Simulation summary

SiGe2N4 in P21/m
functional: PET-MAD-S 1.6 (machine-learned potential)
formation energy: -0.56 eV/atom

Cu2SSe in P3m1
functional: DFT (r2SCAN)
remark: doubtful: it includes the strain energy of another functional's geometry
formation energy: -0.24 eV/atom

LuLaIr6B4 in P6/mmm
functional: DFT-PBEsol
formation energy: -0.64 eV/atom

TaNS in P21/c
functional: DFT-PBEsol
formation energy: -0.99 eV/atom

SnGe5N8 in I-4
functional: DFT-PBE
formation energy: 0.14 eV/atom

CdSc2S4 in Aem2
functional: DFT-PBE
remark: doubtful: it includes the strain energy of another functional's geometry
formation energy: -1.36 eV/atom

In3AlB2N6 in P31m
functional: PET-OMat-S (machine-learned potential)
formation energy: -0.11 eV/atom

Mo4S3Se5 in P3m1
functional: r²SCAN+rVV10
remark: doubtful: it includes the strain energy of another functional's geometry
formation energy: -0.85 eV/atom